Formula, Case, Theory, ε_HOMO relative to E_vac on the atom's side [eV], Lowest unoccupied level relative to vacuum on the atom side [eV]
single platinum adatom on suspended monolayer ZrS2 (1T polytype) without defects, "where it lands, in a periodic sheet of 48 atoms", r2SCAN+rVV10, -6.32, -5.17